Computed values

YMgFe2S4 in Ima2 / r2SCAN meta-GGA / volume: 17.8 Å3/atom